At the PBEsol level, HgGa₂S₂Se₂ in No. 1 shows a transverse speed of sound in a polycrystal of 1.956 km/s and an elastic Debye temperature of 225.1 K.

At the PBEsol level, GeCrF₆ in No. 148 shows a transverse speed of sound in a polycrystal of 2.199 km/s and an elastic Debye temperature of 302.0 K.

According to PBEsol, TaRh in No. 51 has a transverse speed of sound in a polycrystal of 2.343 km/s and an elastic Debye temperature of 315.5 K.

At the PBEsol level, IrPt₄Ni₃ in No. 139 shows a transverse speed of sound in a polycrystal of 2.498 km/s and an elastic Debye temperature of 351.8 K.

According to r2SCAN, K₂PdS₂ in No. 36 has a transverse speed of sound in a polycrystal of 2.117 km/s and an elastic Debye temperature of 241.8 K.

According to PBEsol, MgAl2Se2S2 in C2 has a transverse speed of sound in a polycrystal of 2.493 km/s and an elastic Debye temperature of 291.3 K.

According to SevenNet-l3i5 (machine-learned potential), Mg4SSe2Te in C2 has a transverse speed of sound in a polycrystal of 2.303 km/s and an elastic Debye temperature of 254.4 K.

At the HSE06 level, ordered GaSb₀.₅P₀.₅ in No. 26 shows a transverse speed of sound in a polycrystal of 2.952 km/s and an elastic Debye temperature of 336.1 K.

According to r2SCAN, BaMn₂Al₂ in No. 139 has a transverse speed of sound in a polycrystal of 2.543 km/s and an elastic Debye temperature of 290.8 K.

According to MACE-MPA-0 (machine-learned potential), Sc3Sb2Te in C2/c has a transverse speed of sound in a polycrystal of 2.708 km/s and an elastic Debye temperature of 303.0 K.

According to SevenNet-0 (machine-learned potential), UCo₂Ni₂In in No. 115 has a transverse speed of sound in a polycrystal of 1.605 km/s and an elastic Debye temperature of 224.2 K.

At the PBEsol level, Pb₂HgS₂Te in No. 8 shows a transverse speed of sound in a polycrystal of 1.452 km/s and an elastic Debye temperature of 158.1 K.

At the PET-MAD-S 1.6 (machine-learned potential) level, ScHf₃C₂Te₂ in No. 164 (P3̄m1 ordering, 17% unlike pairs) shows a transverse speed of sound in a polycrystal of 3.125 km/s and an elastic Debye temperature of 394.8 K.

According to r2SCAN, LaFe₂Si in No. 194 has a transverse speed of sound in a polycrystal of 2.303 km/s and an elastic Debye temperature of 287.3 K.

At the PBEsol level, MgMnF₆ in No. 149 shows a transverse speed of sound in a polycrystal of 3.305 km/s and an elastic Debye temperature of 490.2 K.

At the HSE06 level, YCuSe₂ in No. 12 shows a transverse speed of sound in a polycrystal of 2.217 km/s and an elastic Debye temperature of 256.6 K.